Simulation summary

r2SCAN+D3(BJ) predicts that orthorhombic C3H5As3O8 (Cmc2_1) has a volume of 11.1 Å³ per atom.
MACE-MPA-0 (machine-learned potential) predicts that hexagonal ZrNiGa intermetallic (P-62m) has a formation energy of -0.66 eV per atom.